Computed values

Q: What does LDA give for Pb2CdSe3 (P-3m1)?
A: The mean electron effective mass is 0.21 m_e.

Task: estimate the r2SCAN+D3(BJ) result for MgGa2Se2Te2 (C2) (remark: doubtful).
Answer: mean electron effective mass 0.31 m_e

Q: What does r²SCAN give for Cd2HgZnTeSe2S (Pm)?
A: The mean electron effective mass is 0.07 m_e.

Q: What does LDA give for BaLi2SiTe3Se (Cm)?
A: The mean electron effective mass is 0.33 m_e.

Task: estimate the r²SCAN result for Al4Sb3As (P2_1) (remark: doubtful: the gap is so narrow that the bands may be inverted).
Answer: mean electron effective mass 0.05 m_e

Q: What does PBEsol give for Mg5ZnS3Se3 (R3)?
A: The mean electron effective mass is 0.22 m_e.

Task: estimate the r2SCAN-L result for CsLi2TeCl (I4mm).
Answer: mean electron effective mass 0.46 m_e

Task: estimate the r²SCAN result for LiCdSeI (R3m).
Answer: mean electron effective mass 0.17 m_e

Task: estimate the LDA result for Be4SO3 (Cm).
Answer: mean electron effective mass 0.55 m_e

Q: What does r²SCAN give for NaScAg2Cl6 (R3) (remark: doubtful)?
A: The mean electron effective mass is 3.00 m_e.

Q: What does HSE06 give for BaCaO2 (P6_3/mmc)?
A: The mean electron effective mass is 0.69 m_e.

Task: estimate the r2SCAN+D3(BJ) result for Ca3Al2O6 (I4/mmm) (remark: doubtful).
Answer: mean electron effective mass 0.62 m_e

Task: estimate the r²SCAN result for BaSn2O3 (C2/c) (remark: doubtful).
Answer: mean electron effective mass 0.59 m_e

Task: estimate the r²SCAN result for Li5TlO4 (P2/m).
Answer: mean electron effective mass 0.52 m_e

Task: estimate the AM05 result for HfPbGe2O8 (C2/m).
Answer: mean electron effective mass 0.27 m_e

Q: What does r2SCAN+rVV10 give for Sr4Mg2SbAs3 (Cm) (remark: doubtful)?
A: The mean electron effective mass is 0.35 m_e.

Task: estimate the LDA result for B3N2P (I-4m2).
Answer: mean electron effective mass 0.42 m_e

Task: estimate the HISS result for Sr4Au2AsP (P2/m) (remark: doubtful).
Answer: mean electron effective mass 0.27 m_e

Q: What does r2SCAN+rVV10 give for GeSb4Se7 (P-3m1) (remark: doubtful: the gap is so narrow that the bands may be inverted)?
A: The mean electron effective mass is 0.14 m_e.

Q: What does LDA give for Mg2Zn3Se3Te2 (Cm)?
A: The mean electron effective mass is 0.11 m_e.

Q: What does optB86b-vdW give for BiAsTe3 (P2_1/m)?
A: The mean electron effective mass is 0.16 m_e.

Q: What does HLE17 give for LiCu3TiS4 (P-43m)?
A: The mean electron effective mass is 2.17 m_e.

Q: What does r²SCAN give for NaMgBO3 (P-1)?
A: The mean electron effective mass is 0.49 m_e.

Task: estimate the PBEsol result for Ag2ZnGeS4 (I-42m).
Answer: mean electron effective mass 0.11 m_e